DFT results

With r²SCAN, we obtain for GaRuY3 in #69 a magnitude of the Ga quadrupole coupling constant of 15.1 MHz and a highest nuclear quadrupole resonance frequency of gallium of 8.44 MHz.
Calculations on CrK2RbCl6 in #14 with r²SCAN+U+rVV10 yield a magnitude of the K quadrupole coupling constant of 1.84 MHz, a highest nuclear quadrupole resonance frequency of potassium of 1.03 MHz, a zz component of the Cr electric-field-gradient tensor in its principal axis system of 0.81 ×10²¹ V/m², an EFG asymmetry (Cr) of 0.42, a magnitude of the Cr quadrupole coupling constant of 2.94 MHz and a highest nuclear quadrupole resonance frequency of chromium of 1.51 MHz.
With r²SCAN+rVV10, we obtain for Rb2Cs2OCl2 in #139 a magnitude of the Rb quadrupole coupling constant of 62.3 MHz, a highest nuclear quadrupole resonance frequency of rubidium of 31.4 MHz, a zz component of the O electric-field-gradient tensor in its principal axis system of 0.161 ×10²¹ V/m², an EFG asymmetry (O) of 0.00, a magnitude of the O quadrupole coupling constant of 0.100 MHz and a highest nuclear quadrupole resonance frequency of oxygen of 0.030 MHz.
Calculations on Rh2LaGeP in #129 with r²SCAN yield a magnitude of the Ge quadrupole coupling constant of 40.7 MHz, a highest nuclear quadrupole resonance frequency of germanium of 6.79 MHz, a zz component of the P electric-field-gradient tensor in its principal axis system of -1.56 ×10²¹ V/m² and an EFG asymmetry (P) of 0.00.
Calculations on ordered SrMg2Sn1.5Ge0.5 in #115 with r²SCAN yield a magnitude of the Ge quadrupole coupling constant of 70.5 MHz and a highest nuclear quadrupole resonance frequency of germanium of 11.7 MHz.
With r²SCAN, we obtain for GaCoIr2 in #123 a magnitude of the Ga quadrupole coupling constant of 6.31 MHz and a highest nuclear quadrupole resonance frequency of gallium of 3.16 MHz.
With r²SCAN, we obtain for InNbHf2 in #123 a magnitude of the Nb quadrupole coupling constant of 87.4 MHz, a highest nuclear quadrupole resonance frequency of niobium of 14.6 MHz, a zz component of the In electric-field-gradient tensor in its principal axis system of -6.95 ×10²¹ V/m², an EFG asymmetry (In) of 0.00, a magnitude of the In quadrupole coupling constant of 130 MHz and a highest nuclear quadrupole resonance frequency of indium of 21.6 MHz.
Calculations on Al2TiSi in #139 with r²SCAN yield a magnitude of the Al quadrupole coupling constant of 1.09 MHz, a highest nuclear quadrupole resonance frequency of aluminum of 0.328 MHz, a zz component of the Si electric-field-gradient tensor in its principal axis system of 6.15 ×10²¹ V/m² and an EFG asymmetry (Si) of 0.00.